Calculated properties

Q: What does PBEsol on HSE06 geometries give for Au on Zr's site in monoclinic ZrO2 [P21/c] (charge -2, spin 1/2, about C1 symmetry, nucleus: Zr with 7 O at 2.07 to 2.30 Å, 3.05 Å from the atom with the most spin) (remark: hardly checked against measurements for such a metal; the isotropic part lacks core polarization)?
A: The Zr-91 spin-dipolar hyperfine constant A_dip (A∥ = A_iso + 2A_dip) is -0.26 MHz.

Task: estimate the G0W0 from r2SCAN + r2SCAN relaxation energies result for the Ag_Al defect in monoclinic YAl3N4 [Cm] (an ordered alloy, on the 2a site with 4 N neighbours at a mean 1.96 Å) (remark: less sure for a partly filled d or f shell; the host's gap may be too narrow; not converged with the cell's size; not checked against measurements).
Answer: ε(−1/−2) − Ev 1.44 eV

Task: estimate the transition-state theory on RPBE//r2SCAN+rVV10 result for the reaction OH* → O* + H* (ligand's decomposition on a metal; following H2O → OH* + H) on bare Cu(111) (0.88 nm² cell) (remark: not checked against measurements).
Answer: log10(k/s⁻¹) at 100 °C -6.8, log10(k/s⁻¹) at 200 °C -2.6, log10(k/s⁻¹) at 300 °C 0.1 and log10(k/s⁻¹) at 400 °C 2.0

Task: estimate the DD-PBE0 on HSE06 geometries result for the Ti_Mg–V_O complex in rocksalt MgO (charge -1, spin 3/2, about C4v symmetry, nucleus: O with 6 Mg at 2.09 to 2.13 Å, 4.5 Å from the atom with the most spin, mean of 4 alike).
Answer: a_iso(¹⁷O) 1.88 MHz, anisotropic part b of the ¹⁷O hyperfine interaction (A∥ = a_iso + 2b) 0.15 MHz, oxygen-17 quadrupole coupling constant (QCC) 0.05 MHz and site spin magnetisation (Voronoi-cell integration) -0.003 electrons

Q: What does LAK on r2SCAN geometries give for heavily tin-doped AlP (F-43m, 1.5×10²¹ dopant atoms/cm³ on 6.25% of the aluminum sites) (periodic array of neutral dopants, at the undoped r2SCAN lattice, no spin-orbit coupling) (remark: not checked against measurements)?
A: The folding-corrected band slope dE/dk at the Fermi surface relative to the undoped band's is 0.90, the spectral weight of the unfolded band at the Fermi surface is 82 %, the relative Sn weight in the band's Fermi-surface states is 17 % and the host band weight on the substitution site before doping (at the Fermi surface) is 3.6 %.

Task: estimate the DFT (r2SCAN) result for diffusion of the pair of substitutional B and a vacancy on Si sites along the coincidence interface of tetragonal MoSi2(110) with Ti-terminated TiN(111) (matched at 4:9 surface cells, rotated by 0.1°, TiN strained by 0.9% and 0.6%) (remark: this method missed its lab check; an idealized interface).
Answer: point-defect segregation energy from bulk MoSi2 (negative if exothermic) -1.76 eV

Q: What does HISS give for the Os_Al defect in 2H-AlN (net spin 1 μB at charge +2 and 0 μB at charge +1) (remark: such barriers missed their lab check, and real ones can be far lower)?
A: The Marcus activation energy for hole capture by the defect in charge state +1 is 0.31 eV.

Task: estimate the ωB97M-V/SMD//B3LYP-D4 result for Si-H cleavage by NH2O⁻(aq) in SiH3-H (3 further explicit waters, etchant at 1 mol/L, associative path) (remark: this method missed its lab check).
Answer: E_elec(RC) rel. to isolated reactants -15.2 kJ/mol, electronic energy ΔE of transition state 1 (hydrogen transfer and Si–O bond formation) referenced to the free reactants 0.5 kJ/mol, electronic energy ΔE of the addition intermediate referenced to the free reactants -44.5 kJ/mol, electronic energy of transition state 2, where the silicon–hydrogen bond breaks and hydrogen is transferred, relative to infinitely separated reactants 26.7 kJ/mol and product complex (PC) electronic energy relative to infinitely separated reactants -96.4 kJ/mol

Q: What does rev-vdW-DF2 give for the band of the antisymmetric Si-C stretch of C bonded to four Si (the higher in wavenumber of 2 such; one mode per cell) at the reacting site after the step Si2H6(g) → Si2H5* + H* (at the two atoms of one dimer (bare Si and bare C)) on clean Si(001)-2×1 (2.4 nm² cell) (remark: not checked against measurements; the product may have lower forms; less sure, as it couples to atoms that were held)?
A: The surface-normal component of the infrared intensity per cell is 0.0 km/mol.

Task: estimate the DFT (r2SCAN) result for W-for-Cu substitution at the (112)[1-10] symmetric tilt grain boundary in the θ phase CuAl2 (substituting on the most compressed Cu site, one solute atom per 0.83 nm²) (remark: not checked against measurements).
Answer: energy of the segregated solute minus that of the solute on a substitutional site in bulk CuAl2 -0.60 eV

Q: What does transition-state theory on r2SCAN+rVV10 give for a lone Zr adatom at a square-microfaceted A step on Ir(111) (remark: this method missed its lab check on barriers)?
A: The k_edge per path for hopping along the step foot (T = 25 °C) is 290 s⁻¹, the k_edge per path for hopping along the step foot (T = 100 °C) is 31000 s⁻¹, the k_edge per path for hopping along the step foot (T = 250 °C) is 6.1e+06 s⁻¹ and the k_edge per path for hopping along the step foot (T = 400 °C) is 1.2e+08 s⁻¹.

Q: What does optB88-vdW//rev-vdW-DF2 give for SiHCl2 adsorbed on Si-terminated TaSi2(10-12) precovered with 7.9 CH3 per nm² (1.53 nm² cell) (remark: the same calculation in rev-vdW-DF2 missed its lab check on clean surfaces; the surface itself rearranges; the layer rearranges into a higher form than its reference, and a lower one may exist; an adsorbed state may be short-lived; the layer has a lower arrangement that the search missed)?
A: The E_form (ref. HCl(g), SiH4(g), H2(g)) is -1.66 eV and the change in E_ads with respect to the pristine surface (positive = less strongly bound) is 0.82 eV.

Task: estimate the DFT (r2SCAN) result for an O atom (neighbours Zn at 1.91 Å (which has 3 O), Zn at 1.97 Å (4 O), Zn at 2.02 Å (4 O), Zn at 2.03 Å (4 O); 2.91 Å from the defect) at an O vacancy holding one H (charge +1; as H on metal; the missing O was bonded to 1 In and 3 Zn; nearest metals Zn at 1.8 Å, Zn at 2.0 Å, In at 2.4 Å, Zn at 2.5 Å and Zn at 3.0 Å) in amorphous indium-zinc oxide (1:3 In:Zn) (remark: such values missed their lab check; a learned potential made the glass).
Answer: ¹⁷O C_Q -1.88 MHz and electric field gradient asymmetry parameter 0.87

Task: estimate the hybrid DFT (HSE06) result for the C_Si–Hf_Si complex in beta-Si3N4 (net spin 1 μB at charge +1 and 0 μB at charge 0, in a metastable form at charge +1) (remark: such values missed their lab check).
Answer: energy of the effective phonon mode at charge +1, 1D configuration coordinate for the +1/0 transition 31 meV, relaxation energy in charge state 0, from the equilibrium geometry of charge state +1 0.91 eV, SHR in charge state 0, from the geometry of charge state +1 22, energy of the effective phonon mode at charge 0, 1D configuration coordinate for the +1/0 transition 35 meV and FWHM at 0 K of the luminescence from electron capture by a centre of charge +1 0.54 eV

Q: What does DD-RSH-CAM + a hydrogenic model with r2SCAN's band mass give for the C_As defect in cubic ordered AlSb0.125As0.875 [F-43m] (an ordered alloy, on the 24g site with 4 Al neighbours at a mean 2.47 Å) (remark: this method missed its lab check)?
A: The ε(0/−1) − Ev is 0.08 eV and the Ec − ε(0/−1) is 1.70 eV.

Task: estimate the hybrid DFT (HSE06) result for C_O point defect close to the interface of amorphous HfO2 on amorphous InGaZn4O7 (3.7 Å into the amorphous InGaZn4O7 from interface 1) (remark: one site in one model; a metastable level; the glass itself may hold the carrier; a nearby site is lower; a lower state of another sort isn't counted; includes a wider rearrangement of the stack; this method missed its lab check).
Answer: ε(+6/+5) − E_VBM, a-InGaZn4O7 2.17 eV

Task: estimate the r2SCAN+rVV10 result for the reaction W(CO)6 → W(CO)5* + CO* (dissociative adsorption) on clean Ag(111) (1.15 nm² cell).
Answer: TS bond length of the W–C bond that is cleaved 2.58 angstrom and lower limit of the transition-state imaginary frequency 130 1/cm

Task: estimate the G0W0@ωB97X-D3(BJ)//ωB97X-D3(BJ) result for gaseous W(CO)4(NH3) (name: amminetetracarbonyltungsten) (remark: not checked against measurements).
Answer: binding energy of occupied level 7, counted from the highest, with levels of like energy grouped 14.4 eV, binding energy of occupied level 8, counted from the highest, with levels of like energy grouped 14.7 eV, binding energy of occupied level 9, counted from the highest, with levels of like energy grouped 15.1 eV, binding energy of occupied level 10, counted from the highest, with levels of like energy grouped 15.7 eV, binding energy of occupied level 11, counted from the highest, with levels of like energy grouped 17.6 eV and binding energy of occupied level 12, counted from the highest, with levels of like energy grouped 18.3 eV

Task: estimate the r2SCAN+rVV10 on rev-vdW-DF2 geometries result for an ordered monolayer of the amine C18H39N (R-NH2 → RNH2*, R = octadecyl) on bare wurtzite ZnO(10-10) (2.98 molecules per nm², 1 per cell) (remark: this kind of calculation missed its lab check; such changes were mostly too negative).
Answer: ΔΦ (vacuum level shift, no band bending) -2.03 eV

Task: estimate the r2SCAN+rVV10 result for polar orthorhombic (Pca21) ZrO2 with Sr on 6.25% of the cation sites and Ta on 12.5% of the cation sites (stress-free, one quasi-random Zr26Ta4Sr2O64 cell, uniform polarization reversal through the tetragonal structure) (remark: not checked against measurements; the tetragonal structure is distorted).
Answer: total energy change on polarization reversal with the dopant configuration frozen -13.7 meV per formula unit and ferroelectric polarization Ps along c, half of the total reversal 2P_s 49.7 μC/cm²

Q: What does r2SCAN+rVV10 give for an isolated Ga adatom on Au(100) (remark: this method missed its lab check on metal adatoms)?
A: The adatom adsorption energy, E_ads = E(slab+atom) − E(slab) − E(atom) is -3.768 eV.

Task: estimate the HSE06 on r2SCAN geometries result for a Ga atom (bonded to 5 O; 3.35 Å from the defect) at interstitial H (charge +1; as a hydroxyl; nearest metals Zn at 2.5 Å, In at 2.7 Å, Zn at 2.7 Å, In at 2.8 Å and Ga at 3.1 Å) in amorphous In-Ga-Zn-O (In:Ga:Zn = 2:3:1) (remark: such values missed their lab check; a learned potential made the glass; includes a lasting rearrangement of the glass).
Answer: NQCC C_Q for Ga-71 -13.0 MHz

Task: estimate the HSE06 on r2SCAN+rVV10 geometries result for the AbC AbC-stacked PtSSe/PtS2 heterobilayer with PtSSe on top, ordered S-Pt-Se from the bottom (sites lettered from the bottom, anions in capitals, strained to a common lattice) (remark: not checked against measurements).
Answer: E_VBM − E_vac (top-side vacuum, k at 0.23 of Γ→K) -5.438 eV, fraction of the VBM probability density in layer 1 from the bottom 44 %, fraction of the VBM probability density in layer 2 from the bottom 56 %, conduction band minimum (CBM) relative to the top-side vacuum level, at 0.50 of the way from Γ to M -3.971 eV, CBM weight on layer 1 from the bottom 41 % and CBM weight on layer 2 from the bottom 59 %

Q: What does hybrid DFT (HSE06) give for the Ti_Mg defect in tetragonal ordered Mg0.5Zn0.5Se [P-4m2] (an ordered alloy)?
A: The shortest Ti–Se bond length, q = +2 is 2.40 angstrom, the distance of the Ti atom from the lattice site, charge +2 is 0.01 angstrom, the shortest Ti–Se bond length, q = +1 is 2.47 angstrom, the distance of the Ti atom from the lattice site, charge +1 is 0.01 angstrom, the shortest Ti–Se bond length, q = 0 is 2.57 angstrom and the distance of the Ti atom from the lattice site, charge 0 is 0.00 angstrom.

Task: estimate the TASK on r2SCAN geometries result for heavily selenium-doped GaP (F-43m, 1.5×10²¹ dopant atoms/cm³ on 6.25% of the phosphorus sites) (periodic array of neutral dopants, at the undoped r2SCAN lattice, no spin-orbit coupling) (remark: not checked against measurements).
Answer: rms electron–impurity matrix element times supercell volume at momentum transfer 1.15 Å⁻¹, 0.03 eV from the band edge 100 eV Å³

Task: estimate the DFT (r2SCAN) result for an O atom (bonded to 4 In; 3.10 Å from the defect) at interstitial H (charge -1; as a hydroxyl; nearest metals In at 2.4 Å, In at 2.6 Å, Zn at 2.7 Å, Zn at 2.7 Å and In at 2.8 Å) in amorphous In-Zn oxide (In:Zn = 2:1) (remark: not checked against measurements; a learned potential made the glass; it may ionize in a larger cell; metals trap two of the electrons, and in HSE06 such forms are almost never as stable as charge +1; without the cell's charged background, about 0.2 eV higher per unit of positive charge; with the core hole its sign may differ).
Answer: O 1s BE shift (initial state only) vs. mean O BE of the defect-free film 0.10 eV and initial-state O 1s core-level binding energy shift relative to the same atom in the defect-free structure -0.15 eV

Task: estimate the PBEsol ΔSCF on r2SCAN+rVV10 geometries result for a surface Hf atom (bonded to 5 F and 2 O, and to O of the adsorbate; 1.0 Å below the adsorbate-free surface's top heavy atom) beside intact adsorbed SiMe3(OMe) on fluorinated monoclinic HfO2(-111), with 18.3 F per nm² (coverage 0.76 per nm²) (remark: its lab check passed, but had no case like this; the surface is metastable, as it has a lower form; its calibration, in a metal, may not carry over; a bond of the surface opens; less sure, as electrons probably drifted into a level that the hole pulls down; less sure for a transition metal in a compound).
Answer: Hf 4f7/2 BE (vs. E_vac of the adsorbate-free surface, one-point calibration to experiment) 25.21 eV

Q: What does RPBE on rescaled r2SCAN geometries give for a free-standing 1.23 nm thick (100) film of orthorhombic Ni2Si [Pnma] (30 atomic layers, both faces Ni-terminated and cut 0.63 Å above the next Ni layer) (remark: this method missed its lab check on elements' work functions)?
A: The Φ is 4.60 eV.

Task: estimate the harmonic transition-state theory on RPBE//rev-vdW-DF2 result for the surface reaction Al(N(CH3)2)2Cl(ads) → Al(N(CH3)2)2(ads) + Cl(ads) on Ni2Al3(10-11) with Al termination.
Answer: base-10 logarithm of the forward reaction rate constant in s⁻¹ at 200 °C 6.9, base-10 logarithm of the forward reaction rate constant in s⁻¹ at 300 °C 8.2, base-10 logarithm of the forward reaction rate constant in s⁻¹ at 400 °C 9.2, log10 of the reverse rate constant in s⁻¹ at 300 °C, per site at unit coverages 10.4 and common logarithm of the reaction probability per molecule striking the surface from the gas at 300 °C 0.0

Task: estimate the DFT (r2SCAN) result for an O atom (bonded to 2 In and 1 Ga; 3.83 Å from the defect) at interstitial H (charge +1; as a hydroxyl; nearest metals Ga at 2.4 Å, Zn at 2.6 Å, In at 3.0 Å, Ga at 3.1 Å and Zn at 3.3 Å) in amorphous In-Ga-Zn-O (In:Ga:Zn = 1:3:2) (remark: not checked against measurements; a learned potential made the glass; without the cell's charged background, about 0.2 eV higher per unit of positive charge; with the core hole its sign may differ).
Answer: O 1s BE shift (initial state only) vs. mean O BE of the defect-free film 0.00 eV and initial-state O 1s core-level binding energy shift relative to the same atom in the defect-free structure -0.06 eV

Q: What does rev-vdW-DF2//r2SCAN+rVV10 give for the reaction SiH3* → SiH2* + H* (decomposition of an adsorbed fragment; the group's H moves to a surface N atom that is two bonds from its site, and its Si atom bonds to a surface In atom that is three or more bonds from its site) at two bonded surface atoms (In-H and N-SiH3) on otherwise clean InN(10-10) surface (1.61 nm² cell) (remark: r2SCAN+rVV10 missed its lab check on barriers)?
A: The barrier height is 1.10 eV.

Task: estimate the r2SCAN+rVV10 result for w-Zn0.67Mg0.33O with 8.33% Ga and 4.17% compensating vacancies on the cation sublattice (stress-free, one quasi-random Zn26Mg16Ga4O48 cell, uniform polarization reversal through the layered hexagonal structure) (remark: not checked against measurements).
Answer: ferroelectric switching energy barrier 27.9 meV per formula unit and total energy change on polarization reversal with the dopant configuration frozen 17.6 meV per formula unit